Simulation summary

formula & symmetry & system & functional & remark & result \\
\hline
amorphous InGaZnO4 of low density (5.24 g/cm³) & - & nearest metal to an H on metal at interstitial H (charge -1) & HSE06 ΔSCF on r²SCAN geometries & not checked against measurements; a learned potential made the glass; without the cell's charged background, about 0.2 eV higher per unit of positive charge; some sites include a lasting rearrangement of the glass; most sites probably have a lower form & average In 3d chemical shift at 10 indium sites from the mean indium binding energy in the defect-free film -0.27 eV; In 3d binding energy minus its mean value in the defect-free film (minimum over 10 In sites) -0.64 eV; ΔBE(In 3d) relative to the In mean in the defect-free film (max of 10 In sites) 0.46 eV; ΔE$_{B}$(In 3d) averaged over the 5 sites with a first coordination shell of 4 O and 1 H, measured from the mean In value in the film without defects -0.24 eV; ΔE$_{B}$(In 3d) averaged over the 5 sites with a first coordination shell of 5 O and 1 H, measured from the mean In value in the film without defects -0.30 eV \\
amorphous In-Zn oxide (In:Zn = 2:1) & - & In atom (with a share of the trapped electrons; neighbours O at 2.09, 2.20 and 2.33 Å; nearest metal In at 3.11 Å; 2.05 Å from the defect) at an O vacancy holding one H (charge -1; as H on metal; the missing O was bonded to 3 In; nearest metals In at 2.0 Å, In at 2.0 Å, In at 2.2 Å, In at 3.3 Å and In at 3.8 Å) & LAK ΔSCF on r²SCAN geometries & not checked against measurements; a learned potential made the glass; the structure isn't a minimum in HSE06; it may ionize in a larger cell; metals trap two of the electrons, and in HSE06 such forms are almost never as stable as charge +1; includes a lasting rearrangement of the glass; without the cell's charged background, about 0.2 eV higher per unit of positive charge & E$_{B}$(In 3d) − ⟨E$_{B}$(In 3d, defect-free film)⟩ -0.40 eV \\
non-crystalline SiO$_{2}$ layer over a non-crystalline InGaZnO$_{4}$ underlayer & - & In atom (bonded to 4 O at 1.96 to 2.17 Å; 6.1 Å from the defect's centre; 0.3 Å into the amorphous SiO2 from the interface) at an O vacancy with added N (charge +4; spin moment 1 μB; 0.4 Å into the amorphous SiO2 from the interface) in a stack & HSE06 ΔSCF & atoms' shifts narrowly missed their lab check; one small model of the interface; the mean of any spin-split line; includes a wider rearrangement of the stack; atoms move off their sites; the passivant doesn't stay bonded at the defect & ΔE$_{B}$(In 3d) relative to the same atom in the defect-free system 1.69 eV \\
amorphous In-Ga-Zn-O (In:Ga:Zn = 2:1:2) & - & In atom (with a share of the trapped electrons; neighbours O at 2.10, 2.14, 2.16 and 2.47 Å; nearest metal Ga at 2.65 Å; 2.58 Å from the defect) at interstitial H (charge -1; as a hydroxyl; nearest metals Zn at 2.3 Å, In at 2.5 Å, Zn at 2.5 Å, In at 2.6 Å and Ga at 2.7 Å) & LAK ΔSCF on r²SCAN geometries & not checked against measurements; a learned potential made the glass; it may ionize in a larger cell; metals trap two of the electrons, and in HSE06 such forms are almost never as stable as charge +1; includes a lasting rearrangement of the glass; without the cell's charged background, about 0.2 eV higher per unit of positive charge & E$_{B}$(In 3d) − ⟨E$_{B}$(In 3d, defect-free film)⟩ -0.94 eV \\
amorphous In-Ga-Zn-O (In:Ga:Zn = 5:1:6) & - & In atom (with a share of the trapped electrons; neighbours O at 2.10, 2.11, 2.23 and 2.25 Å; nearest metal In at 2.88 Å; 2.35 Å from the defect) at an O vacancy holding one H (charge -1; as H on metal; the missing O was bonded to 3 In; nearest metals In at 1.9 Å, In at 2.2 Å, In at 2.4 Å, In at 2.5 Å and Ga at 3.6 Å) & r²SCAN ΔSCF & not checked against measurements; a learned potential made the glass; it may ionize in a larger cell; metals trap two of the electrons, and in HSE06 such forms are almost never as stable as charge +1; includes a lasting rearrangement of the glass; without the cell's charged background, about 0.2 eV higher per unit of positive charge & E$_{B}$(In 3d) − ⟨E$_{B}$(In 3d, defect-free film)⟩ -0.12 eV \\
amorphous In-Ga-Zn-O (In:Ga:Zn = 5:1:3) & - & nearest metal to an H on metal at an O vacancy holding one H (charge +1) & r²SCAN ΔSCF & not checked against measurements; a learned potential made the glass; without the cell's charged background, about 0.2 eV higher per unit of positive charge; some sites aren't minima in HSE06; some sites include a lasting rearrangement of the glass & average In 3d chemical shift at 6 indium sites from the mean indium binding energy in the defect-free film 0.25 eV; In 3d binding energy minus its mean value in the defect-free film (minimum over 6 In sites) -0.05 eV; ΔBE(In 3d) relative to the In mean in the defect-free film (max of 6 In sites) 0.80 eV; ΔE$_{B}$(In 3d) averaged over the 3 sites with a first coordination shell of 4 O and 1 H, measured from the mean In value in the film without defects 0.35 eV; ΔE$_{B}$(In 3d) averaged over the 3 sites with a first coordination shell of 5 O and 1 H, measured from the mean In value in the film without defects 0.14 eV \\
amorphous In-Ga-Zn-O (In:Ga:Zn = 1:3:2) & - & In atom (with a share of the trapped electrons; neighbours O at 2.10, 2.22, 2.30 and 2.49 Å; nearest metal Ga at 2.65 Å; 3.44 Å from the defect) at interstitial H (charge -1; as a hydroxyl; nearest metals Ga at 2.4 Å, Zn at 2.5 Å, Zn at 2.5 Å, Zn at 2.7 Å and Ga at 2.7 Å) & HSE06 ΔSCF on r²SCAN geometries & not checked against measurements; a learned potential made the glass; metals trap two of the electrons, and in HSE06 such forms are almost never as stable as charge +1; includes a lasting rearrangement of the glass; without the cell's charged background, about 0.2 eV higher per unit of positive charge & E$_{B}$(In 3d) − ⟨E$_{B}$(In 3d, defect-free film)⟩ -0.39 eV \\
amorphous In-Ga-Zn-O (In:Ga:Zn = 10:1:1) & - & In atom (neighbours O at 2.10, 2.11, 2.15, 2.27 and 2.34 Å; H at 1.89 Å; nearest metal Zn at 2.93 Å; 1.89 Å from the defect) at interstitial H (charge -1; as H on metal; nearest metals In at 1.9 Å, In at 1.9 Å, In at 2.4 Å, Zn at 2.7 Å and In at 3.0 Å) & r²SCAN ΔSCF & not checked against measurements; a learned potential made the glass; usually not the lowest form at this charge; without the cell's charged background, about 0.2 eV higher per unit of positive charge & E$_{B}$(In 3d) − ⟨E$_{B}$(In 3d, defect-free film)⟩ -0.40 eV \\
bixbyite In$_{2}$O$_{3}$ & Ia-3, No. 206 & point defect Hg$_\text{In}$, charge -1, on the In site with 6 O at 2.13 to 2.23 Å, atom: In with 6 O at 2.12 to 2.21 Å, 3.4 Å from the defect & r²SCAN ΔSCF & such values missed their lab check, which had only other elements & In 3d BE shift referenced to the same crystallographic site in the pristine host -0.44 eV; In 3d core-level shift with respect to the site-averaged pristine bulk value -0.48 eV; initial-state In 3d binding-energy shift with respect to the corresponding site in the pristine crystal -0.43 eV; final-state contribution to the In 3d core-level shift relative to the same site in the perfect crystal -0.01 eV \\
non-crystalline HfO$_{2}$ layer over a non-crystalline InGaZnO$_{4}$ underlayer & - & In atom (bonded to 4 O at 2.01 to 2.18 Å; 2.4 Å from the defect's centre; 1.5 Å into the amorphous InGaZnO4 from the interface) at an O vacancy with added F (charge +1; 2.6 Å into the amorphous InGaZnO4 from the interface) in a stack & HSE06 ΔSCF & atoms' shifts narrowly missed their lab check; one small model of the interface; includes a wider rearrangement of the stack & ΔE$_{B}$(In 3d) relative to the same atom in the defect-free system 0.45 eV \\
amorphous In-Ga-Zn oxide (In:Ga:Zn = 4:2:3) & - & In atom (with a share of the trapped electrons; neighbours O at 2.09, 2.20, 2.20 and 2.33 Å; nearest metal In at 2.75 Å; 2.15 Å from the defect) at an O vacancy holding one H (charge -1; as H on metal; the missing O was bonded to 3 In; nearest metals In at 1.7 Å, In at 2.1 Å, In at 2.3 Å, Ga at 3.0 Å and Zn at 3.1 Å) & LAK ΔSCF on r²SCAN geometries & not checked against measurements; a learned potential made the glass; it may ionize in a larger cell; metals trap two of the electrons, and in HSE06 such forms are almost never as stable as charge +1; without the cell's charged background, about 0.2 eV higher per unit of positive charge & E$_{B}$(In 3d) − ⟨E$_{B}$(In 3d, defect-free film)⟩ -0.42 eV \\
a-In-Ga-O (cation ratio In:Ga = 1:1) & - & In atom (neighbours O at 2.10, 2.12, 2.18, 2.19, 2.24 and 2.28 Å; nearest metal Ga at 3.21 Å), quenched structure 1, no defects & HSE06 ΔSCF on r²SCAN geometries & not checked against measurements; a learned potential made the glass & E$_{B}$(In 3d) − ⟨E$_{B}$(In 3d, defect-free film)⟩ -0.27 eV \\
amorphous In-Ga-Zn-O (In:Ga:Zn = 2:2:1) & - & In atom (with a share of the trapped electrons; neighbours O at 2.11, 2.21, 2.27 and 2.27 Å; nearest metal Ga at 2.58 Å; 4.55 Å from the defect) at interstitial H (charge -1; as a hydroxyl; nearest metals Zn at 2.4 Å, Ga at 2.5 Å, In at 2.5 Å, In at 3.0 Å and Ga at 3.2 Å) & HSE06 ΔSCF on r²SCAN geometries & not checked against measurements; a learned potential made the glass; it may ionize in a larger cell; metals trap two of the electrons, and in HSE06 such forms are almost never as stable as charge +1; without the cell's charged background, about 0.2 eV higher per unit of positive charge & E$_{B}$(In 3d) − ⟨E$_{B}$(In 3d, defect-free film)⟩ -0.61 eV \\
amorphous In-Ga oxide (In:Ga = 3:1) & - & In atom (with a share of the trapped electrons; neighbours O at 2.11, 2.13, 2.23, 2.31 and 2.38 Å; nearest metal Ga at 2.78 Å; 1.95 Å from the defect) at an O vacancy (charge 0; the missing O was bonded to 2 In and 1 Ga; nearest metals Ga at 1.6 Å, In at 2.0 Å, In at 2.6 Å, In at 2.9 Å and In at 3.7 Å) & HSE06 ΔSCF on r²SCAN geometries & not checked against measurements; a learned potential made the glass & E$_{B}$(In 3d) − ⟨E$_{B}$(In 3d, defect-free film)⟩ -0.37 eV \\
amorphous In-Ga-Zn-O (In:Ga:Zn = 1:3:6) & - & In atom (neighbours O at 2.03, 2.17, 2.26 and 2.32 Å; H at 1.76 Å; nearest metal Zn at 3.38 Å; 1.76 Å from the defect) at an O vacancy holding one H (charge -1; as H on metal; the missing O was bonded to 2 In, 1 Ga and 1 Zn; nearest metals In at 2.0 Å, Zn at 2.0 Å, Ga at 2.5 Å, In at 2.6 Å and Zn at 3.1 Å) & LAK ΔSCF on r²SCAN geometries & not checked against measurements; a learned potential made the glass; the structure isn't a minimum in HSE06; metals trap two of the electrons, and in HSE06 such forms are almost never as stable as charge +1; includes a lasting rearrangement of the glass; without the cell's charged background, about 0.2 eV higher per unit of positive charge & E$_{B}$(In 3d) − ⟨E$_{B}$(In 3d, defect-free film)⟩ 0.10 eV \\
amorphous In-Ga-Zn oxide (In:Ga:Zn = 4:1:1) & - & In atom (neighbours O at 2.06, 2.10, 2.12, 2.21 and 2.21 Å; nearest metal Ga at 3.12 Å; 2.29 Å from the defect) at an O vacancy (charge +2; the missing O was bonded to 2 In and 2 Ga; nearest metals Ga at 2.2 Å, In at 2.3 Å, In at 2.5 Å, Ga at 2.8 Å and Zn at 3.3 Å) & LAK ΔSCF on r²SCAN geometries & not checked against measurements; a learned potential made the glass; includes a lasting rearrangement of the glass; without the cell's charged background, about 0.2 eV higher per unit of positive charge & E$_{B}$(In 3d) − ⟨E$_{B}$(In 3d, defect-free film)⟩ 0.07 eV \\
amorphous In-Ga oxide (In:Ga = 2:1) & - & In atom (neighbours O at 2.09, 2.13, 2.15 and 2.15 Å; H at 1.83 Å; nearest metal Ga at 3.25 Å; 1.83 Å from the defect) at an O vacancy holding one H (charge +1; as H on metal; the missing O was bonded to 2 In and 1 Ga; nearest metals Ga at 1.9 Å, In at 2.0 Å, In at 2.1 Å, Ga at 3.4 Å and In at 3.6 Å) & LAK ΔSCF on r²SCAN geometries & not checked against measurements; a learned potential made the glass; without the cell's charged background, about 0.2 eV higher per unit of positive charge & E$_{B}$(In 3d) − ⟨E$_{B}$(In 3d, defect-free film)⟩ 0.07 eV \\
amorphous In-Ga-Zn oxide (In:Ga:Zn = 1:4:1) & - & In atom (neighbours O at 2.08, 2.13, 2.15, 2.21, 2.21 and 2.25 Å; nearest metal Ga at 2.82 Å), defect-free, quenched sample 2 & r²SCAN ΔSCF & not checked against measurements; a learned potential made the glass & E$_{B}$(In 3d) − ⟨E$_{B}$(In 3d, defect-free film)⟩ -0.29 eV \\
a-In-Ga-O (cation ratio In:Ga = 1:2) & - & In atom (with a share of the trapped electrons; neighbours O at 2.21, 2.28, 2.32 and 2.48 Å; nearest metal Ga at 2.95 Å; 1.77 Å from the defect) at an O vacancy (charge 0; the missing O was bonded to 2 In and 2 Ga; nearest metals Ga at 1.8 Å, In at 1.8 Å, Ga at 2.2 Å, In at 2.8 Å and Ga at 3.5 Å) & HSE06 ΔSCF on r²SCAN geometries & not checked against measurements; a learned potential made the glass; includes a lasting rearrangement of the glass & E$_{B}$(In 3d) − ⟨E$_{B}$(In 3d, defect-free film)⟩ -0.81 eV \\
a-In-Zn-O (cation ratio In:Zn = 1:1) & - & In atom (neighbours O at 2.15, 2.20, 2.21, 2.22, 2.36 and 2.39 Å; nearest metal In at 3.23 Å), quenched structure 1, no defects & r²SCAN ΔSCF & not checked against measurements; a learned potential made the glass & E$_{B}$(In 3d) − ⟨E$_{B}$(In 3d, defect-free film)⟩ 0.42 eV \\
amorphous In-Ga-Zn-O (In:Ga:Zn = 2:1:1) & - & In atom (with a share of the trapped electrons; neighbours O at 2.08, 2.23, 2.24 and 2.28 Å; nearest metal In at 2.78 Å; 2.01 Å from the defect) at an O vacancy holding one H (charge -1; as H on metal; the missing O was bonded to 3 In and 1 Zn; nearest metals In at 2.0 Å, In at 2.1 Å, Zn at 2.3 Å, In at 2.5 Å and Zn at 3.3 Å) & r²SCAN ΔSCF & not checked against measurements; a learned potential made the glass; it may ionize in a larger cell; metals trap two of the electrons, and in HSE06 such forms are almost never as stable as charge +1; includes a lasting rearrangement of the glass; without the cell's charged background, about 0.2 eV higher per unit of positive charge & E$_{B}$(In 3d) − ⟨E$_{B}$(In 3d, defect-free film)⟩ -0.36 eV \\
a-In-Zn-O (cation ratio In:Zn = 5:1) & - & In atom (with a share of the trapped electrons; neighbours O at 2.09, 2.13, 2.24, 2.30 and 2.48 Å; nearest metal In at 2.82 Å; 5.06 Å from the defect) at interstitial H (charge -1; as a hydroxyl; nearest metals In at 2.4 Å, In at 2.6 Å, In at 2.6 Å, In at 2.9 Å and In at 3.0 Å) & LAK ΔSCF on r²SCAN geometries & not checked against measurements; a learned potential made the glass; it may ionize in a larger cell; metals trap two of the electrons, and in HSE06 such forms are almost never as stable as charge +1; includes a lasting rearrangement of the glass; without the cell's charged background, about 0.2 eV higher per unit of positive charge & E$_{B}$(In 3d) − ⟨E$_{B}$(In 3d, defect-free film)⟩ -0.49 eV \\
amorphous Al2O3 on amorphous In3GaZn2O8 & - & In atom (bonded to 5 O at 2.00 to 2.34 Å; 2.7 Å into the amorphous In3GaZn2O8 from the interface) in a stack & HSE06 ΔSCF & atoms' shifts narrowly missed their lab check; one small model of the interface & E$_{B}$ − ⟨E$_{B}$⟩ for In 3d (average taken inside the amorphous In$_{3}$GaZn$_{2}$O$_{8}$) -0.04 eV \\
amorphous In-Ga-Zn-O (In:Ga:Zn = 3:1:1) & - & In atom (with a share of the trapped electrons; neighbours O at 2.16, 2.22, 2.25, 2.32 and 2.33 Å; nearest metal In at 2.88 Å; 1.8 Å from the defect) at an O vacancy (charge 0; the missing O was bonded to 3 In; nearest metals In at 1.7 Å, In at 1.8 Å, In at 2.2 Å, In at 3.2 Å and Ga at 3.6 Å) & LAK ΔSCF on r²SCAN geometries & not checked against measurements; a learned potential made the glass & E$_{B}$(In 3d) − ⟨E$_{B}$(In 3d, defect-free film)⟩ -0.37 eV \\